| formula | symmetry | functional | result | measured |
|---|---|---|---|---|
| Ti2Ta3Mo4 | I4/mmm | DFT-r2SCAN | shear modulus 57 GPa; Young's modulus 156 GPa | - |
| AgCuCdSiSe4 | I-4 | DFT-r2SCAN | volume 23.9 Å³ per atom | - |
| Ba2OTe | P4/nmm | DFT-HSE06 | computed band gap 2.61 eV | optical gap = 3.0 eV (approximate value) |
| Ho2PoS2 | Immm | r2SCAN+rVV10 | volume 30.1 Å³ per atom | - |